Computed values

* InGaNAs (R3m), neutral interstitial nitrogen, biaxial ε_∥ = -1%, (0001) plane in the ordered lattice's basis, cell size 28 atoms, μ_i at pure-element values: PBE energy of formation 2.38 eV
* TaWMo (P3m1), neutral molybdenum-site vacancy, pure-element reservoirs, 27-atom supercell: PBE (remark: doubtful) energy of formation 3.98 eV
* Ge3C (R3m), neutral germanium-on-carbon antisite defect, Ge-rich case, periodic cell with 28 atoms: PBEsol energy of formation 0.32 eV
* In2AlP2Sb (I4mm), neutral antimony-on-phosphorus antisite defect (next to 5 In), pure-element reservoirs, 30-atom supercell: PET-OMAD-S (machine-learned potential) energy of formation -0.05 eV
* Mg5CdO6 (C2/m), neutral magnesium-site vacancy (site 1 of 3), pure-element reservoirs, 24-atom supercell: MACE-MPA-0 (machine-learned potential) energy of formation 6.87 eV
* MoSeTe (P-3m1), neutral Te-on-Se antisite, under +1.2% of biaxial strain in the (0001) plane (on the ordered crystal's own axes), 24-atom cell, from the pure elements: rev-vdW-DF2 energy of formation 0.52 eV
* Ni4AuCuSn2 (R-3m), neutral Ni-on-Sn antisite, 32-atom cell, from the pure elements: PBEsol energy of formation 1.31 eV
* double perovskite Sr2AlTaO6 (Fm-3m), neutral Sr-on-Ta antisite, 40-atom cell, from the pure elements: SevenNet-l3i5 (machine-learned potential) energy of formation 10.21 eV
* 4H-BaRuO3 (P63/mmc), neutral barium-site vacancy (site 2 of 2), pure-element reservoirs, 40-atom supercell: PBEsol (remark: doubtful) energy of formation 5.71 eV
* Hf2TiCN2 (Imm2), neutral carbon-on-nitrogen antisite defect (site 2 of 2), pure-element reservoirs, 30-atom supercell: r2SCAN (remark: doubtful: it includes the strain energy of another functional's geometry) energy of formation 1.68 eV
* ZB GaAs, neutral gallium-site vacancy, Ga-rich case, periodic cell with 32 atoms: PET-OMat-S (machine-learned potential) energy of formation 2.95 eV
* GeSi4 (Cm), neutral Si interstitial, 30-atom cell, Si-rich: PBE energy of formation 3.65 eV